{"compound": "bare RuAl (110) substrate", "system": "C atom (bonded to O and Cr; one of 2 alike) of intact adsorbed Cr(CO)6, 1.00 nm⁻² coverage", "method": "r2SCAN ΔSCF on r2SCAN+rVV10 geometries", "remark": "its lab check passed, but had no case like this; at best metastable, as a reacted form is lower", "C 1s binding energy (referenced to the Fermi level, calibrated to one measured line) [eV]": 285.61}
{"compound": "α-cristobalite SiO2(101) with 4.9 Q³ silanols/nm²", "system": "C atom (bonded to 2 H, O and C; one of 5 alike) of intact adsorbed Nb(OEt)5, 0.61 nm⁻² coverage", "method": "r2SCAN ΔSCF on r2SCAN+rVV10 geometries", "remark": "its lab check passed, but had no case like this", "C 1s core ionization energy (relative to the vacuum level of the surface with no adsorbate, calibrated using one experimental peak) [eV]": 291.48}
{"compound": "gaseous triethylgallium (GaEt3)", "system": "C atom (bonded to 3 H and C; one of 3 alike), gas phase, single molecule", "method": "PBEsol ΔSCF on r2SCAN+rVV10 geometries", "remark": "its lab check passed, but lacked some of these elements", "carbon 1s ionisation energy referred to the vacuum level and calibrated against one measured line [eV]": 290.34, "carbon 1s core-electron binding energy shift (ΔCEBE) from C bonded to 4 H in gaseous CH4 [eV]": -0.50}
{"compound": "Ru(0001), with a quarter layer of O in hcp hollows (2×2)", "system": "C atom (bonded to 2 N, and to O of the surface) of intact adsorbed 1,3-dimethylimidazol-2-ylidene, coverage 0.99 per nm²", "method": "RPBE ΔSCF on r2SCAN+rVV10 geometries", "remark": "its lab check passed, but had no case like this; a bond of the surface opens", "C 1s binding energy (referenced to the Fermi level, calibrated to one measured line) [eV]": 287.66}
{"compound": "hydroxylated monoclinic HfO2 (-111) facet with 2.3 terminal OH and 2.3 μ-OH groups per nm²", "system": "C atom (in C12H27HfO3; bonded to O and 3 C; one of 3 alike) of the adsorbed product of the step O-H* + Hf(OtBu)4 → O-Hf(OtBu)3* + tBuOH, 0.76 nm⁻² coverage", "method": "r2SCAN ΔSCF on r2SCAN+rVV10 geometries", "remark": "its lab check passed, but had no case like this; the product may have lower forms", "C 1s core ionization energy (relative to the vacuum level of the surface with no adsorbate, calibrated using one experimental peak) [eV]": 291.84}
{"compound": "half-monolayer (2×1) phase of O in triply coordinated sites on Mo(110)", "system": "C atom (in CH3O3S; bonded to 3 H and S) of reacted MeSO3H (split into CH3O3S (on Mo) and H (on O)), 0.89 nm⁻² coverage", "method": "PBEsol ΔSCF on r2SCAN+rVV10 geometries", "remark": "its lab check passed, but had no case like this; other products may be lower; the hole is probably overscreened in this small cell", "C 1s binding energy (referenced to the Fermi level, calibrated to one measured line) [eV]": 286.13}
{"compound": "adsorbate-free Cu(111)", "system": "C atom (in CH3; bonded to 3 H, and to 3 Cu of the surface) of the adsorbed product of the step SiMe3* → SiMe2* + Me* (earlier: SiMe3(NMe2) dissociates at its bond to NMe2), 1.14 nm⁻² coverage", "method": "r2SCAN ΔSCF on r2SCAN+rVV10 geometries", "remark": "its lab check passed, but had no case like this; the product may have lower forms", "C 1s binding energy (referenced to the Fermi level, calibrated to one measured line) [eV]": 283.73}
{"compound": "adsorbate-free Rh(111)", "system": "C atom (bonded to 2 O and C) of intact adsorbed EtCOOH, 1.01 nm⁻² coverage", "method": "r2SCAN ΔSCF on r2SCAN+rVV10 geometries", "remark": "its lab check passed, but had no case like this", "C 1s binding energy (referenced to the Fermi level, calibrated to one measured line) [eV]": 287.62}
{"compound": "adsorbate-free Ir(111)", "system": "C atom (bonded to H, 2 C and Co; one of 5 alike) of intact adsorbed CoCp(CO)2, 0.98 nm⁻² coverage", "method": "PBEsol ΔSCF on r2SCAN+rVV10 geometries", "remark": "its lab check passed, but had no case like this; partly dissociated, with a bond stretched by over 18%; at best metastable, as a reacted form is lower", "C 1s binding energy (referenced to the Fermi level, calibrated to one measured line) [eV]": 284.43}
{"compound": "bare TiN (100) substrate", "system": "C atom (bonded to 2 H and 2 C; 3.2 Å above the adsorbate-free surface's top heavy atom) of intact adsorbed butanal, 0.86 nm⁻² coverage", "method": "r2SCAN ΔSCF on r2SCAN+rVV10 geometries", "remark": "its lab check passed, but had no case like this; the hole is probably overscreened in this small cell", "C 1s binding energy (referenced to the Fermi level, calibrated to one measured line) [eV]": 285.19}
{"compound": "a-Si3N4 surface at coverages of 4.3 nm⁻² for NH2 and 4.3 nm⁻² for NH", "system": "C atom (in C5HF6O2, which has no bond to the surface; bonded to O and 2 C; one of 2 alike) of reacted hexafluoroacetylacetone (enol) (split into C5HF6O2 (with no bond to the surface) and H (on N)), 0.86 nm⁻² coverage", "method": "PBEsol ΔSCF on r2SCAN+rVV10 geometries", "remark": "its lab check passed, but had no case like this; one small patch, and a learned potential made the glass; the surface is metastable, as it has a lower form; other products may be lower; less sure, as electrons probably drifted into a level that the hole pulls down", "C 1s core ionization energy (relative to the vacuum level of the surface with no adsorbate, calibrated using one experimental peak) [eV]": 291.09}
{"compound": "amorphous Al2O3 with 7.2 OH groups/nm²", "system": "C atom (bonded to 3 H and C) of intact adsorbed Si(nPr)Cl3, 0.90 nm⁻² coverage", "method": "HSE06 ΔSCF on r2SCAN+rVV10 geometries", "remark": "its lab check passed, but had no case like this; one small patch, and a learned potential made the glass; the surface is metastable, as it has a lower form; at best metastable, as a reacted form is lower; a bond of the surface opens", "C 1s core ionization energy (relative to the vacuum level of the surface with no adsorbate, calibrated using one experimental peak) [eV]": 289.79}
{"compound": "gaseous 2,2,6,6-tetramethyl-3,5-heptanedione (enol) (Hthd)", "system": "C atom (bonded to 4 C; C-C 1.53 to 1.54 Å), gas phase, single molecule", "method": "RPBE ΔSCF on r2SCAN+rVV10 geometries", "carbon 1s ionisation energy referred to the vacuum level and calibrated against one measured line [eV]": 290.65, "carbon 1s core-electron binding energy shift (ΔCEBE) from C bonded to 4 H in gaseous CH4 [eV]": -0.19}
{"compound": "Si(100)-(2×1) with the dangling bond of every dimer atom saturated by one H", "system": "C atom (in C7H7O; bonded to H and 2 C; one of 5 alike) of reacted benzaldehyde (turned into C7H7O (with H from the slab, on Si)), 0.85 nm⁻² coverage", "method": "HSE06 ΔSCF on r2SCAN+rVV10 geometries", "remark": "its lab check passed, but had no case like this; other products may be lower", "C 1s core ionization energy (relative to the vacuum level of the surface with no adsorbate, calibrated using one experimental peak) [eV]": 289.13}
{"compound": "Si0.5Ge0.5(100)-(2×1), with one H on each dimer atom", "system": "C atom (in C12H15Ru; bonded to H, 2 C and Ru; one of 7 alike) of reacted (benzene)(1,3-cyclohexadiene)ruthenium (turned into C12H15Ru (with H from the slab, on Si)), coverage 0.82 per nm²", "method": "r2SCAN ΔSCF on r2SCAN+rVV10 geometries", "remark": "its lab check passed, but had no case like this; one random arrangement of the alloy; other products may be lower", "C 1s core ionization energy (relative to the vacuum level of the surface with no adsorbate, calibrated using one experimental peak) [eV]": 289.36}
{"compound": "bare NiAl(110)", "system": "C atom (in C5O5W; bonded to O and W, and to Ni of the surface) of reacted W(CO)6 (split into C5O5W (on Al and Ni) and CO (on Ni)), coverage 1.08 per nm²", "method": "RPBE ΔSCF on r2SCAN+rVV10 geometries", "remark": "its lab check passed, but had no case like this; other products may be lower", "C 1s binding energy (referenced to the Fermi level, calibrated to one measured line) [eV]": 285.41}
{"compound": "gaseous 1,3-diisopropyltriazene (Htriaz)", "system": "C atom (bonded to H, N and 2 C; C-N 1.46 Å, C-C 1.52 to 1.53 Å), gas phase, single molecule", "method": "RPBE ΔSCF on r2SCAN+rVV10 geometries", "carbon 1s ionisation energy referred to the vacuum level and calibrated against one measured line [eV]": 291.63, "carbon 1s core-electron binding energy shift (ΔCEBE) from C bonded to 4 H in gaseous CH4 [eV]": 0.79}